DFT results

| Compound | Space group | Case | Theory | Remark | Result |
|---|---|---|---|---|---|
| CeCuBi | F-43m | on the lattice of CePdBi | DFT-PBE | - | net spin moment 0.31 μ_B/atom |
| Y2PCl3 | P4/mmm | uniaxial [110] strain of +2% | PET-MAD-S 1.6 (machine-learned potential) | - | atomic volume 27.5 Å^3/atom |
| AlGa2P2As | P3m1 | - | DFT-PBEsol | - | E_f -0.42 eV/atom |
| Ag3LaBa2O6 | P4/mmm | - | PW91 | doubtful: it includes the strain energy of another functional's geometry | E_f -1.71 eV/atom |